Calculated properties

## the gas-phase silylation PtCl2(CO)2 + Si2H6 → Pt(SiH3)Cl(CO)2 + SiH3Cl
ωB97X-D3(BJ) results
singlet TS entropy with respect to the isolated reactants (step 1 of 2, 298 K, 1 bar): -169.7 J/(mol K)
zero-point energy contribution to the transition-state enthalpy relative to the separated reactants (singlet pathway, step 1 of 2): 6.1 kJ/mol

## gas-phase ligand exchange ScCp3 + Al(CH3)3 → Sc(CH3)Cp2 + Al(CH3)2Cp
ωB97X-D3(BJ) results
singlet TS entropy with respect to the isolated reactants (step 1 of 2, 298 K, 1 bar): -176.1 J/(mol K)
zero-point energy contribution to the transition-state enthalpy relative to the separated reactants (singlet pathway, step 1 of 2): 6.0 kJ/mol

## gas-phase reaction HN(CH3)2 + Si(OH)3(Si(OH)3) → SiH(OH)3 + Si(OH)3(N(CH3)2), second reactant: a molecular model of an oxygen vacancy, which is an Si-Si bond; surface modeled: silica
ωB97X-D3(BJ) results
singlet TS entropy with respect to the isolated reactants (step 2 of 2, 298 K, 1 bar): -188.2 J/(mol K)
zero-point energy contribution to the transition-state enthalpy relative to the separated reactants (singlet pathway, step 2 of 2): -3.1 kJ/mol

## vapor-phase ligand metathesis of TiF₄ with Al(CH₃)₃ giving Ti(CH₃)F₃ and Al(CH₃)₂F
ωB97X-D3(BJ) results
singlet TS entropy with respect to the isolated reactants (step 2 of 2, 298 K, 1 bar): -157.3 J/(mol K)
zero-point energy contribution to the transition-state enthalpy relative to the separated reactants (singlet pathway, step 2 of 2): 4.8 kJ/mol

## vapor-phase ligand metathesis of IrF₆ with BCl₃ giving IrClF₅ and BCl₂F
ωB97X-D3(BJ) results
transition-state entropy at 298 K and 1 bar (relative to the separated reactants, quartet path, step 1 of 2): -131.4 J/(mol K)
zero-point contribution to the transition-state enthalpy (relative to the separated reactants, quartet path, step 1 of 2): -1.2 kJ/mol

## PtCl₂(CO)₂ + CH₃CH(CH₃)OH → Pt(CH₃CH(CH₃)O)Cl(CO)₂ + HCl (protonolysis, gas phase)
ωB97X-D3(BJ) results
singlet TS entropy with respect to the isolated reactants (step 2 of 2, 298 K, 1 bar): -176.5 J/(mol K)
zero-point energy contribution to the transition-state enthalpy relative to the separated reactants (singlet pathway, step 2 of 2): -7.8 kJ/mol

## gas-phase insertion pathway from RhCl(CO)₂ + SiF₂ to Rh(SiClF₂)(CO)₂
ωB97X-D3(BJ) results
singlet TS entropy with respect to the isolated reactants (step 2 of 2, 298 K, 1 bar): -176.1 J/(mol K)
zero-point energy contribution to the transition-state enthalpy relative to the separated reactants (singlet pathway, step 2 of 2): 4.3 kJ/mol

## gas-phase ligand exchange Rh(acac)3 + BH3 → RhH(acac)2 + BH2OC(CH3)(CHC(CH3)(O)), acac: acetylacetonate
ωB97X-D3(BJ) results
singlet TS entropy with respect to the isolated reactants (step 1 of 2, 298 K, 1 bar): -149.7 J/(mol K)
zero-point energy contribution to the transition-state enthalpy relative to the separated reactants (singlet pathway, step 1 of 2): 12.9 kJ/mol

## the gas-phase protolysis MoO2Br2 + N2H4 → MoO2(NH2NH)Br + HBr
ωB97X-D3(BJ) results
singlet TS entropy with respect to the isolated reactants (step 2 of 2, 298 K, 1 bar): -168.3 J/(mol K)
zero-point energy contribution to the transition-state enthalpy relative to the separated reactants (singlet pathway, step 2 of 2): -8.9 kJ/mol